Calculations on a zero-bias junction of w-AlN(0001) with O-terminated IrO2(100) on both sides (8 cation planes thick, rutile IrO2 strained to fit the film, single domain, planes counted from the interface that the polarization points away from) with r²SCAN+rVV10 (remark: not checked against measurements; an electrode reconstructed; an interface reacted) yield a layer-averaged cation Bader charge (cation layer 1) of 2.42 e, a layer-averaged cation Bader charge (cation layer 2) of 2.40 e, a layer-averaged cation Bader charge (cation layer 3) of 2.40 e, a layer-averaged cation Bader charge (cation layer 4) of 2.40 e, a layer-averaged cation Bader charge (cation layer 5) of 2.40 e and a layer-averaged cation Bader charge (cation layer 6) of 2.40 e. With r²SCAN+rVV10, we obtain for a polar Pca2_1 Hf0.5Zr0.5O2(001) slab between the (110) faces of two tungsten electrodes shorted together (8 cation planes thick, ordered alloy, bcc W strained to fit the film, abrupt single-domain model, polarization counted from cubic fluorite, with 1/6 O removed for each outermost cation at its top interface, polarized away from the top interface, planes counted from the interface that the polarization points away from) (remark: not checked against measurements) a layer-averaged cation Bader charge (cation layer 1) of 2.40 e, a layer-averaged cation Bader charge (cation layer 2) of 2.67 e, a layer-averaged cation Bader charge (cation layer 3) of 2.67 e, a layer-averaged cation Bader charge (cation layer 4) of 2.67 e, a layer-averaged cation Bader charge (cation layer 5) of 2.67 e and a layer-averaged cation Bader charge (cation layer 6) of 2.67 e.